Simulation summary

| formula | space group | case | method | remark | result |
|---|---|---|---|---|---|
| cubic Y2O3 | Ia-3 | point defect Fe_{Y}, at the 8a Wyckoff position with 6 O nearest neighbours, average distance 2.28 Å | DFT (r2SCAN) | - | number of unpaired electrons in the +2 charge state 3; number of unpaired electrons in the +1 charge state 4; number of unpaired electrons in the 0 charge state 5; number of unpaired electrons in the -1 charge state 4; number of unpaired electrons in the -2 charge state 3; on-site magnetic moment of Fe in the +2 charge state, integrated over the PAW sphere 2.84 μB |
| the gas-phase dissociative ionization e⁻ + La(NH2)(NEtMe)2 → La(NH2)(NEtMe)⁺ + NEtMe + 2 e⁻ | - | - | PBE0-D3(BJ)//ωB97X-D3(BJ) | not checked against measurements | 0 K thermochemical threshold energy 7.95 eV |
| ordered Hf0.5Zr0.5O2 | Pc | point defect Sb_{Hf}, μ_tot(q = -4) = 1 μB, μ_tot(q = -5) = 0 μB | HISS | one charge is never the lowest (negative U); the same atoms are lower as another defect; an unsure charge correction; the host also self-traps holes; such values missed their lab check | vertical luminescence energy for valence-band hole capture, initial defect charge -5 4.15 eV |
| rutile SnO2 | P42/mnm | vacancy of Sn, net spin 1 μB at charge -1 and 2 μB at charge -2, in a metastable form at charge -1 | hybrid DFT (HSE06) | may be a broken-symmetry spin state; one charge is never the lowest (negative U); such values missed their lab check | relaxation energy in charge state -1, from the equilibrium geometry of charge state -2 0.91 eV; Huang-Rhys parameter for charge state -1, from the relaxed geometry of charge state -2 25; effective vibrational energy ħΩ of the charge -1 state along the -1/-2 configuration coordinate 29 meV; relaxation energy in charge state -2, from the equilibrium geometry of charge state -1 1.23 eV; Huang-Rhys parameter for charge state -2, from the relaxed geometry of charge state -1 31; effective vibrational energy ħΩ of the charge -2 state along the -1/-2 configuration coordinate 35 meV |
| interstitial C atom close to the interface between Al2O3 and 4H-SiC(0001) | - | 4.4 Å deep in a-Al2O3 on C-face 4H-SiC (000-1), interface 2, bonded to 1 Al and 2 O in charge state +2, to 3 Al and 1 O in charge state -2 | hybrid DFT (HSE06) | one site in one model; the glass itself may hold the carrier; includes a wider rearrangement of the stack; the defect moves or rebonds away from this site; this method missed its lab check | Et − Ev (-1/-2), 4H-SiC 2.39 eV; E_CBM − ε(-1/-2) in 4H-SiC 0.75 eV; (-1/-2) charge transition level above the VBM of amorphous Al2O3 4.43 eV; trap depth below the conduction band of amorphous Al2O3, -1/-2 transition 1.01 eV |
| MoP | P-6m2 | point defect Pt_{Mo} | DFT (r2SCAN) | - | q_Bader(Pt) -0.32 e; magnetic moment on the Pt atom 0 μB; relaxation volume 3.1 Å^3; shortest Pt-P interatomic distance 2.39 Å; shortest Pt-Mo interatomic distance 2.98 Å |
| bare GaAs(110) | - | band of the symmetric N-C stretch of CH3 bonded to N (one mode per cell) at the reacting site after the step SiMe3(NMe2) → SiMe3* + NMe2*, cell area 1.4 nm² | r²SCAN+rVV10 | not checked against measurements; the product may have lower forms | out-of-plane IR intensity per cell 18 km/mol |
| InP | - | point defect Si_{P}, charge 0, spin 1/2, about Cs symmetry, nucleus: P with 4 In at 2.56 to 2.57 Å, 4.2 Å from the atom with the most spin, mean of 2 alike | hybrid DFT (HSE06) | sensitive to the k-mesh; the isotropic part lacks core polarization | isotropic component of the phosphorus-31 hyperfine tensor 17.1 MHz; anisotropic part of the ³¹P hyperfine tensor, (A∥ − a_iso)/2 22.9 MHz |
| Ge(111), with one H on each top Ge atom | - | etch step (*Ge)SiHCl2 + HCl(g) → *GeH + SiHCl3(g) (HCl breaking the last Si-Ge back bond), 1.25 nm² cell | HSE06-D3(BJ)//r²SCAN+rVV10 with a ωB97M-V cluster correction | not checked against measurements | binding energy of the reactant to the surface (negative if bound) -0.21 eV; ΔE (separated reactants → separated products) -0.36 eV; reaction energy before product desorption (relative to isolated reactants) -0.72 eV; energy required to desorb the volatile reaction product 0.36 eV |
| amorphous In-Ga-O with In:Ga = 2:1 | - | O atom (bonded to 2 In and 1 Ga; 3.48 Å from the defect) at an O vacancy holding one H (charge +1; as H on metal; the missing O was bonded to 2 In and 1 Ga; nearest metals Ga at 2.0 Å, In at 2.1 Å, In at 2.2 Å, In at 3.4 Å and In at 3.6 Å) | DFT (r2SCAN) | such values missed their lab check; a learned potential made the glass; includes a lasting rearrangement of the glass | C_Q(¹⁷O) 4.61 MHz; asymmetry parameter of the nuclear quadrupole interaction 0.61 |
| SiO2(101) (α-cristobalite, 4.9 single silanols/nm²) | - | band of the Hf-C stretch of CH bonded to two C and Hf (mixed with the skeletal bend at CH bonded to two C and Hf; 2 modes per cell) at the reacting site after the step O-H* + HfCp2Me2 → O-Hf(C5H5)2Me* + CH4, cell area 1.6 nm² | r²SCAN+rVV10 | the product may have lower forms; less sure, as it couples to atoms that were held | relative weight of the specified vibration in the band 57 % |
| single O atom inserted into amorphous Ti47N33O20 | - | most favorable site in a single supercell, 1.88, 1.92, 2.02 and 2.09 Å from nearby Ti atoms, zero-point energy not included | RPBE on rescaled r²SCAN geometries | not checked against measurements; a learned potential made the glass | energy change per atom on dissolving from triplet O2 gas into the most stable site -4.15 eV |
| amorphous In-Zn-O with In:Zn = 1:5 | - | O atom (bonded to 2 In and 2 Zn; 2.83 Å from the defect) at interstitial H (charge -1; as H on metal; nearest metals Zn at 1.6 Å, Zn at 1.7 Å, Zn at 2.4 Å, Zn at 2.5 Å and In at 3.1 Å) | LAK on r²SCAN geometries | such values missed their lab check; a learned potential made the glass; usually not the lowest form at this charge | C_Q(¹⁷O) 2.89 MHz |
| GaP | - | V_{Ga}–S_{P} complex, net charge 0, S = 1 spin state, roughly trigonal (C_3v) | DD-PBE0 on HSE06 geometries | such values missed their lab check; not corrected for spin contamination | DSS 811 MHz; absolute value of the rhombic ZFS parameter E (spin-spin part) 0.00 MHz |
| amorphous In-Ga-Zn oxide (In:Ga:Zn = 1:3:6) | - | O atom (of a hydroxyl; neighbours Zn at 1.96 Å (which has 3 O), In at 2.12 Å (6 O); H at 0.984 Å; 0.98 Å from the defect) at interstitial H (charge -1; as a hydroxyl; nearest metals Zn at 2.3 Å, Zn at 2.3 Å, Zn at 2.6 Å, Zn at 2.7 Å and In at 2.8 Å) | HSE06 ΔSCF on r²SCAN geometries | a learned potential made the glass; metals trap two of the electrons, and in HSE06 such forms are almost never as stable as charge +1; without the cell's charged background, about 0.2 eV higher per unit of positive charge | O 1s core-level binding energy shift relative to the O average in the defect-free film 0.32 eV |
| a-ZrO2/a-Al2O3 interface with a nearby oxygen vacancy | - | 2.0 Å inside amorphous ZrO2 from interface 1, site with 3 bonds to Zr, EF set at EV of amorphous ZrO2, exchange with O2 molecules | HISS | one site in one model; not checked against measurements | formation energy of the defect with charge q = 0 6.67 eV |
| clean β-Si3N4(0001) surface | - | surface N atom (bonded to 2 Si, and to Si of the adsorbate; 0.3 Å below the adsorbate-free surface's top heavy atom) beside reacted SiH3(NMe2) (split into C2H8NSi (on N and Si) and H (on Si)), θ = 0.67 nm⁻² | PBEsol ΔSCF on r²SCAN+rVV10 geometries | its lab check passed, but had no case like this; the surface is metastable, as it has a lower form; other products may be lower | BE(N 1s) relative to E_vac of the surface prior to adsorption (single-line experimental calibration) 403.58 eV; N 1s relative binding energy (substrate line set to zero) 0.76 eV |
| amorphous InGaZnO4 with 6.9 OH per nm² | - | loss peak (mostly the symmetric C-H stretch of CH3 bonded to Al) in the infrared difference spectrum (after less before, reacting groups only, field normal to the surface, 20 cm-1 line width) of the step O-H* + O-AlMe2* → (O)2AlMe* + CH4 (earlier: AlMe3 monomer binds at O-H and loses Me as CH4), 1.2 nm² cell | r²SCAN+rVV10 | not checked against measurements; one small patch, and a learned potential made the glass; noisy force constants; the product may have lower forms | magnitude of the negative IR difference peak per cell, as the intensity of one line of equal height 5.4 km/mol |
| bixbyite Sc2O3 | - | point defect Ca_{Sc}, at the 8a Wyckoff position with 6 O nearest neighbours, average distance 2.12 Å | DFT (r2SCAN) | - | number of unpaired electrons in the +1 charge state 0.0; number of unpaired electrons in the 0 charge state 1; number of unpaired electrons in the -1 charge state 0.0 |
| MgF2(110) | - | ligand transfer F* + BCl3 → Cl* + BFCl2, which hands Cl to a top Mg atom (originally bonded to 5 F), 1.58 nm² surface cell | RPBE//r²SCAN+rVV10 | not checked against measurements; the ligand ends on another atom | ΔE_rxn from the most strongly bound state found to the separated products -0.04 eV |
| reaction SiH3CH3* → CH3* + SiH3* on the Co/Si termination of CoSi(100) precovered by Cp at 1.9 per nm² | - | surface cell area 1.56 nm² | RPBE//rev-vdW-DF2 | - | reverse barrier height, Eb,rev, from products at infinite separation on the surface 1.11 eV; transition-state energy referenced to the vapor-phase reactant 0.84 eV |
| thermal ALD of Mo on Mo(110) from MoCl5, then B2H6 | - | doses: 10 Pa for 2 s then 100 Pa for 10 s, with 5 s purges | a mean-field microkinetic model on RPBE//rev-vdW-DF2 (worse than guessing on published processes) | this model missed its lab check; no growth of Mo; that may be false, as this functional puts deposition too far uphill | net Mo growth per cycle at 200 °C 0.062 atoms/nm² |
| single Pt adatom on a clean WC(0001) slab terminated by W | - | - | r²SCAN+rVV10 | this method missed its lab check on barriers | adatom migration barrier for hopping in the most favorable direction 0.709 eV |
| reaction AlH(CH3)2* → AlH(CH3)* + CH3* on Al-terminated RuAl(100) precovered with 2.5 (EtCp) per nm² | - | surface cell area 1.61 nm² | RPBE//rev-vdW-DF2 | the barrier may be too high, as the path starts above the reactants' lowest state; the layer rearranges into a higher form than its reference, and a lower one may exist; the search may have missed a lower arrangement of the layer; the barrier may be too low, as DFT didn't follow the whole path | transition-state energy referenced to the vapor-phase reactant 2.09 eV |